Calculated properties

formula	theory	refractive index n along [100] at λ = 589 nm	refractive index n for 589 nm light polarised normal to (001)	refractive index at 589 nm for light polarized along b
β-uranyl sulfate	r²SCAN shifted to the HSE06 gap + spin-orbit coupling	1.77	1.79	1.82